Computed values

Ga3PAs2 (C2/c) by r²SCAN (remark: doubtful: it includes the strain energy of another functional's geometry) → energy measured from that of the C2/m ordering with an unlike-pair fraction of 56% -1.222 meV per atom